First-principles data

Q: What does DFT (PBEsol) give for Ba2MnSO6 [P4/mmm] (remark: not the ground state)?
A: The lowest q = 0 optical phonon frequency ν_opt (minus sign if imaginary) is -690.0 cm-1.

Task: estimate the PET-OMat-S (machine-learned potential) result for NiWAs2 [P63/mmc].
Answer: lowest q = 0 optical phonon frequency ν_opt (minus sign if imaginary) 69.78 cm-1

Task: estimate the optB88-vdW result for CdZnTe2 [R3m] (-3% biaxial strain in the (0001) plane, other dimensions held).
Answer: lowest q = 0 optical phonon frequency ν_opt (minus sign if imaginary) 27.52 cm-1

Task: estimate the rVV10 result for C16H15 [P-1].
Answer: lowest q = 0 optical phonon frequency ν_opt (minus sign if imaginary) 49.98 cm-1

Q: What does MACE-MPA-0 (machine-learned potential) give for Mn4FeRu3Ni4In4 [P-43m]?
A: The lowest q = 0 optical phonon frequency ν_opt (minus sign if imaginary) is 55.23 cm-1.

Task: estimate the PET-OMat-S (machine-learned potential) result for ScPtCuAl [F-43m].
Answer: lowest q = 0 optical phonon frequency ν_opt (minus sign if imaginary) 79.64 cm-1

Task: estimate the PET-OMat-S (machine-learned potential) result for Sc2Ru3Co [R-3m].
Answer: lowest q = 0 optical phonon frequency ν_opt (minus sign if imaginary) 107.5 cm-1

Task: estimate the DFT (PBEsol) result for ScTe4 [P4/mcc].
Answer: lowest q = 0 optical phonon frequency ν_opt (minus sign if imaginary) 53.88 cm-1

Task: estimate the PET-OMat-S (machine-learned potential) result for V6ReMn [Cmmm].
Answer: lowest q = 0 optical phonon frequency ν_opt (minus sign if imaginary) 142.2 cm-1

Task: estimate the PET-OMAD-S (machine-learned potential) result for HfZrN2 [C2/m].
Answer: lowest q = 0 optical phonon frequency ν_opt (minus sign if imaginary) 115.8 cm-1

Task: estimate the SevenNet-l3i5 (machine-learned potential) result for MgSc2Zr [P4/mmm] (remark: doubtful: it relaxed to a cell whose proportions differ from the given one's by over 8%).
Answer: lowest q = 0 optical phonon frequency ν_opt (minus sign if imaginary) 88.18 cm-1

Task: estimate the r²SCAN+D3(BJ) result for C22F14 [C2/m] (at 8 GPa).
Answer: lowest q = 0 optical phonon frequency ν_opt (minus sign if imaginary) 38.29 cm-1

Q: What does DFT (PBEsol) give for Ni4In [Imma]?
A: The lowest q = 0 optical phonon frequency ν_opt (minus sign if imaginary) is 44.58 cm-1.

Task: estimate the rVV10 result for C4Cl3CoO4Si [R3].
Answer: lowest q = 0 optical phonon frequency ν_opt (minus sign if imaginary) 57.93 cm-1

Q: What does DFT (PBEsol) give for Ni5TlP [P4/mmm]?
A: The lowest q = 0 optical phonon frequency ν_opt (minus sign if imaginary) is 103.6 cm-1.

Q: What does MACE-MPA-0 (machine-learned potential) give for MoCo2PtSi5 [Cm]?
A: The lowest q = 0 optical phonon frequency ν_opt (minus sign if imaginary) is 80.67 cm-1.

Task: estimate the MACE-MPA-0 (machine-learned potential) result for BaAlBr6 [Fm-3m].
Answer: lowest q = 0 optical phonon frequency ν_opt (minus sign if imaginary) 32.08 cm-1

Q: What does rigid-ion Morse (force field) give for BaZrSnO5 [C2/c]?
A: The lowest q = 0 optical phonon frequency ν_opt (minus sign if imaginary) is 26.38 cm-1.

Q: What does DFT (PBEsol) give for CsNa4Cl5 [Immm]?
A: The lowest q = 0 optical phonon frequency ν_opt (minus sign if imaginary) is -53.76 cm-1, the average high-frequency dielectric constant is 2.564 and the mean long-wavelength refractive index is 1.601.

Task: estimate the MACE-MPA-0 (machine-learned potential) result for Ba2Pd3 [R-3m].
Answer: lowest q = 0 optical phonon frequency ν_opt (minus sign if imaginary) 45.80 cm-1

Task: estimate the PET-MAD-S 1.6 (machine-learned potential) result for Ga2AlAsN2 [C2221].
Answer: lowest q = 0 optical phonon frequency ν_opt (minus sign if imaginary) 118.0 cm-1

Q: What does DFT (PBEsol) give for Cs3ClBr2 [P-3m1]?
A: The lowest q = 0 optical phonon frequency ν_opt (minus sign if imaginary) is 38.13 cm-1, the average high-frequency dielectric constant is 2.610, the mean long-wavelength refractive index is 1.615 and the double refraction (ne − no) is 0.000.

Task: estimate the DFT (PBEsol) result for Na2CuCl3 [I4/mmm].
Answer: lowest q = 0 optical phonon frequency ν_opt (minus sign if imaginary) -99.75 cm-1, average high-frequency dielectric constant 3.682 and mean long-wavelength refractive index 1.919

Q: What does PET-OMat-S (machine-learned potential) give for Mg5SnS5Se [Pm]?
A: The lowest q = 0 optical phonon frequency ν_opt (minus sign if imaginary) is 83.53 cm-1.